First-principles data

Within r²SCAN+SOC, VFeNi14 [P4/mmm, no. 123] is found to have a MAE/V of 0.52 MJ/m³, an E_MCA of 0.035 meV per magnetic atom, an anisotropy field B_a of 1.8 T, a hardness parameter κ of 1.09 and a theoretical limit of the magnetic energy product (BH)_max of 110 kJ/m³. Within r²SCAN+SOC, CoPt4 [I4/mmm, no. 139] is found to have a Co orbital magnetic moment (spin quantization axis along c) of 0.087 μ_B and a μ_orb of Co (spins ∥ a) of 0.053 μ_B. Within r²SCAN, the 197Au Mössbauer resonance in Sr6PdAu [R-3, no. 148] is found to have a quadrupolar splitting for Au of 0.36 mm/s, a principal component of the electric field gradient at the gold site of 3.36 ×10²¹ V/m² and an asymmetry parameter η of the Au EFG tensor of 0.00. Within r²SCAN, CsAuGa2 [Cmcm, no. 63] is found to have a principal component of the electric field gradient at the gold site of 23.8 ×10²¹ V/m² and an asymmetry parameter η of the Au EFG tensor of 0.07. Within r²SCAN, Ba3PdAu [C2/m] is found to have a modulus of the gold nuclear quadrupole coupling e²Qq/h of 82.1 MHz and a maximum gold nuclear quadrupole resonance (NQR) frequency of 41.4 MHz. Within r²SCAN, the 197Au Mössbauer resonance in SrPd3AgAu [P-6m2, no. 187] is found to have a quadrupolar splitting for Au of -2.65 mm/s, a principal component of the electric field gradient at the gold site of -25.0 ×10²¹ V/m² and an asymmetry parameter η of the Au EFG tensor of 0.00. The 193Ir Mössbauer resonance in La3Ir2Pd2Si4 [Immm, no. 71] was studied in r²SCAN, where its quadrupolar splitting for Ir equals -0.09 mm/s, its principal component of the electric field gradient at the iridium site equals -0.57 ×10²¹ V/m² and its asymmetry parameter η of the Ir EFG tensor equals 0.19. A defect pair of the O vacancy and a N-on-O substitution (V_O–N_O) in rhombohedral perovskite lanthanum aluminate was studied in HSE06 (remark: N_O–v_O(+6) may not be converged; N_O–v_O(+5) may not be converged), where its (6+/5+) level relative to the valence band maximum equals 0.48 eV and its (6+/5+) level's depth below the conduction band minimum equals 4.98 eV.